Calculated properties

GaS/SnS2 bilayer; r²SCAN+rVV10 with HSE06 band edges; CBO (GaS relative to SnS2): 1.41 eV
R-3c Al2O3(01-12) on P-31m SrSb2O6(11-20), fit 2; r²SCAN+rVV10 with HSE06 band edges; VBO (Al2O3 relative to SrSb2O6): 0.248 eV; CBO (Al2O3 relative to SrSb2O6): 3.59 eV
film of ZrO2 (100) (P42/nmc) on HfO2 (100) (P42/nmc), lattice match 3; r²SCAN+rVV10 with HSE06 band edges; VBO (ZrO2 relative to HfO2): -0.132 eV; CBO (ZrO2 relative to HfO2): -0.745 eV
Al0.1875Ga0.8125N/Al0.3125Ga0.6875N on Al0.1875Ga0.8125N(0001); HSE06 + SOC; CBO (Al0.3125Ga0.6875N relative to Al0.1875Ga0.8125N): 0.132 eV; theoretical bandgap of Al0.1875Ga0.8125N: 3.60 eV; theoretical bandgap of Al0.3125Ga0.6875N: 3.85 eV
Ti8VReOs2B12 (Pmmm), partner: Cu(111); r2SCAN meta-GGA; W_adh with Cu(111) (DFT, r²SCAN): 3.00 J m⁻²; wetting ratio with the copper (111) surface calculated using the r²SCAN meta-GGA: 0.96; r2SCAN interface energy with Cu(111): 1.87 J m⁻²
CaSO4 (100) (Cmcm) deposited on TbVO4 (100) (I41/amd); r²SCAN+rVV10; work of separation: 1.20 J m⁻²; shortest distance across the interface: 2.29 Å; interfacial dipole: -0.191 eV
Pm-3m NiAl(110) on P63mc AlN(10-10); r²SCAN+rVV10 with HSE06 band edges (remark: this method failed a lab check: a barrier's change between two metals on one substrate); φBn: 2.91 eV; φBp: 2.74 eV
Fm-3m ScSe(100) on Fm-3m LiCl(100); r²SCAN+rVV10 (remark: this method failed a lab check: work of separation); work of separation: 0.247 J m⁻²
film of SrO (100) (Fm-3m) on Sr4As2O (001) (I4/mmm); r²SCAN+rVV10 with HSE06 band edges; VBO (SrO relative to Sr4As2O): -2.26 eV; CBO (SrO relative to Sr4As2O): 0.763 eV
Nb2PS (P-6m2); r2SCAN meta-GGA; G: 121 GPa; modulus of elasticity in tension: 300 GPa
AlB2 (10-12) (P6/mmm)/SnO2 (110) (P42/mnm) contact, lattice match 2; r²SCAN+rVV10 with HSE06 band edges (remark: this method failed a lab check: a barrier's change between two metals on one substrate); φBn: -0.705 eV; φBp: 3.56 eV
TaSb2 (001) (C2/m) deposited on AlN (10-10) (P63mc), lattice match 2; r²SCAN+rVV10; shortest distance across the interface: 2.13 Å; interfacial dipole: 0.336 eV
Im-3m Fe(111) on R-3m Sr2NI(0001); r²SCAN+rVV10; shortest distance across the interface: 2.73 Å; interfacial dipole: -0.133 eV
Pt (001)/ZrSiO4 (101) interface; r²SCAN+rVV10 (remark: this method failed a lab check: a work of adhesion's change between two substrates); work of separation: 1.55 J m⁻²; effective work of adhesion min(W_sep, 2γ_metal): 1.55 J m⁻²; contact angle θ: 112 degrees
Y5C2Te3 (P63/mmc); r²SCAN+rVV10; cell volume per atom: 23.5 Å³ per atom
Fm-3m PbSe(100) on Pnna GeAsSe(001); r²SCAN+rVV10; work of separation: 0.306 J m⁻²; shortest distance across the interface: 3.38 Å; interfacial dipole: -0.0562 eV